Computed values

According to r2SCAN meta-GGA, Zr₅In₂Ge (space group I4/mmm) (at the lattice parameters of Zr₅In₂Sn) has a density of states N(E) averaged over approximately EF ± 0.2 eV of 0.837 states/eV per atom.

According to HSE06 hybrid DFT, CuMoSe₄ (space group P1) (P1 configuration, 67% heteroatomic pairs) (remark: doubtful: a label or description may not fit the structure that was computed) has a density of states N(E) averaged over approximately EF ± 0.4 eV of 0.403 states/eV per atom.